First-principles data

the reaction MoH2(Cp)* → MoH2* + (Cp)* on Si-terminated tetragonal MoSi2(112); harmonic transition-state theory on optB88-vdW//rev-vdW-DF2 (remark: the same calculation in rev-vdW-DF2 missed its lab check on barriers; a much lower path may exist; the saddle is mainly another motion than the bond's breaking); log10 k$_{fwd}$ (s⁻¹) at 200 °C: -2.7; log10 k$_{fwd}$ (s⁻¹) at 300 °C: 0.2; log10 k$_{fwd}$ (s⁻¹) at 400 °C: 2.3
surface reaction NHN_ads → N$_{2}$_ads + H_ads on single-crystal Ru(0001); harmonic transition-state theory on rev-vdW-DF2 (remark: this method missed its lab check on barriers); log10 k$_{fwd}$ (s⁻¹) at 200 °C: 5.7; log10 k$_{fwd}$ (s⁻¹) at 300 °C: 7.1; log10 k$_{fwd}$ (s⁻¹) at 400 °C: 8.1; 300 °C reverse rate constant per site at unit coverages, log10(k/s⁻¹): -1.8
reaction Hdmap* → dmap* + H* on Ni/Si-terminated NiSi(010) (axes b < a < c), Hdmap: 1-dimethylamino-2-propanol, dmap: 1-dimethylamino-2-propoxide; harmonic transition-state theory on optB88-vdW//rev-vdW-DF2 (remark: the same calculation in rev-vdW-DF2 missed its lab check on barriers); log10 k$_{fwd}$ (s⁻¹) at 200 °C: 13.0; log10 k$_{fwd}$ (s⁻¹) at 300 °C: 13.1; log10 k$_{fwd}$ (s⁻¹) at 400 °C: 13.1; 300 °C reverse rate constant per site at unit coverages, log10(k/s⁻¹): 1.2; log10 of the reactive sticking coefficient at 300 °C: 0.0
SiH$_{2}$* dissociation to SiH* + H* on the CoSi(100) surface exposing both Co and Si; harmonic transition-state theory on rev-vdW-DF2 (remark: this method missed its lab check on barriers); log10 k$_{fwd}$ (s⁻¹) at 200 °C: 11.4; log10 k$_{fwd}$ (s⁻¹) at 300 °C: 11.8; log10 k$_{fwd}$ (s⁻¹) at 400 °C: 12.0; 300 °C reverse rate constant per site at unit coverages, log10(k/s⁻¹): 13.0
reaction Si(CH3)(OC(CF3)(CHC(CF3)(O)))* → hfac* + SiCH3* on Cu(111), hfac: hexafluoroacetylacetonate; harmonic transition-state theory on optB88-vdW//rev-vdW-DF2 (remark: the same calculation in rev-vdW-DF2 missed its lab check on barriers); log10 k$_{fwd}$ (s⁻¹) at 200 °C: 8.0; log10 k$_{fwd}$ (s⁻¹) at 300 °C: 9.0; log10 k$_{fwd}$ (s⁻¹) at 400 °C: 9.7; 300 °C reverse rate constant per site at unit coverages, log10(k/s⁻¹): 12.1
surface reaction CH$_{3}$F_ads → CH$_{3}$_ads + F_ads on single-crystal Ir(111); harmonic transition-state theory on rev-vdW-DF2 (remark: this method missed its lab check on barriers; only an estimate, as no saddle converged); log10 k$_{fwd}$ (s⁻¹) at 200 °C: 1.9; log10 k$_{fwd}$ (s⁻¹) at 300 °C: 3.6; log10 k$_{fwd}$ (s⁻¹) at 400 °C: 4.7; 300 °C reverse rate constant per site at unit coverages, log10(k/s⁻¹): 0.5; log10 of the reactive sticking coefficient at 300 °C: -8.9
dissociation of adsorbed Al(CH$_{3}$CH(CH$_{2}$)CH$_{3}$)2(Cp) into adsorbed Al(CH$_{3}$CH(CH$_{2}$)CH$_{3}$)2 and adsorbed Cp on Al/Rh-terminated RhAl(110); harmonic transition-state theory on r²SCAN+rVV10//rev-vdW-DF2 (remark: the same calculation in rev-vdW-DF2 missed its lab check on barriers; no saddle was found on the path); log10 k$_{fwd}$ (s⁻¹) at 200 °C: 12.9; log10 k$_{fwd}$ (s⁻¹) at 300 °C: 13.0; log10 k$_{fwd}$ (s⁻¹) at 400 °C: 13.0; 300 °C reverse rate constant per site at unit coverages, log10(k/s⁻¹): 9.6; log10 of the reactive sticking coefficient at 300 °C: 0.0
reaction Ti(N(CH3)2)* + H* → Ti* + HN(CH3)2* on Al-terminated Al3Ti(110); harmonic transition-state theory on RPBE//rev-vdW-DF2 (remark: the program warned about an electronic state; a lower minimum lies just before the saddle); base-10 logarithm of the per-site forward rate constant in s⁻¹ at 200 °C and unit coverages: -2.0; base-10 logarithm of the per-site forward rate constant in s⁻¹ at 300 °C and unit coverages: 0.7; base-10 logarithm of the per-site forward rate constant in s⁻¹ at 400 °C and unit coverages: 2.5
CH$_{3}$C(O)CHC(CH$_{2}$)O* dissociation into CH$_{3}$C(O)CHCCH$_{2}$* + O* on ScSi(010) (Sc/Si termination, c < a < b setting); harmonic transition-state theory on rev-vdW-DF2 (remark: this method missed its lab check on barriers; the program warned about an electronic state); log10 k$_{fwd}$ (s⁻¹) at 200 °C: 0.2; log10 k$_{fwd}$ (s⁻¹) at 300 °C: 2.4; log10 k$_{fwd}$ (s⁻¹) at 400 °C: 3.9; 300 °C reverse rate constant per site at unit coverages, log10(k/s⁻¹): 0.8
reaction dmap* + NH3* → Hdmap* + NH2* on Ni(111), Hdmap: 1-dimethylamino-2-propanol, dmap: 1-dimethylamino-2-propoxide; harmonic transition-state theory on r²SCAN+rVV10//rev-vdW-DF2 (remark: the same calculation in rev-vdW-DF2 missed its lab check on barriers); base-10 logarithm of the per-site forward rate constant in s⁻¹ at 200 °C and unit coverages: -1.1; base-10 logarithm of the per-site forward rate constant in s⁻¹ at 300 °C and unit coverages: 1.1; base-10 logarithm of the per-site forward rate constant in s⁻¹ at 400 °C and unit coverages: 2.7; 300 °C reverse rate constant per site at unit coverages, log10(k/s⁻¹): 10.9
surface reaction CH$_{3}$CCH_ads → CH$_{3}$CC_ads + H_ads on single-crystal Mo(111); harmonic transition-state theory on r²SCAN+rVV10//rev-vdW-DF2 (remark: the same calculation in rev-vdW-DF2 missed its lab check on barriers); log10 k$_{fwd}$ (s⁻¹) at 200 °C: 8.4; log10 k$_{fwd}$ (s⁻¹) at 300 °C: 9.3; log10 k$_{fwd}$ (s⁻¹) at 400 °C: 9.9; 300 °C reverse rate constant per site at unit coverages, log10(k/s⁻¹): 4.6; log10 of the reactive sticking coefficient at 300 °C: 0.0
surface reaction C$_{2}$H$_{5}$(a) → CH$_{3}$(a) + CH$_{2}$(a) over Si-terminated IrSi(011) (axes b < a < c); harmonic transition-state theory on r²SCAN+rVV10//rev-vdW-DF2 (remark: the same calculation in rev-vdW-DF2 missed its lab check on barriers); log10 k$_{fwd}$ (s⁻¹) at 200 °C: -8.2; log10 k$_{fwd}$ (s⁻¹) at 300 °C: -4.5; log10 k$_{fwd}$ (s⁻¹) at 400 °C: -2.0; 300 °C reverse rate constant per site at unit coverages, log10(k/s⁻¹): -5.6